{"compound": "Cs3Ba2Be3F13", "space_group": "P63/m", "method": "r2SCAN", "bulk modulus [GPa]": 39}
{"compound": "Ba2Si(BF4)2F6", "space_group": "R3", "method": "r2SCAN", "bulk modulus [GPa]": 36}
{"compound": "Nb6Mn6BeSi3As2", "space_group": "P-6", "method": "r2SCAN", "bulk modulus [GPa]": 157}
{"compound": "WRe4OsC3", "space_group": "Cmc21", "method": "r2SCAN", "bulk modulus [GPa]": 415}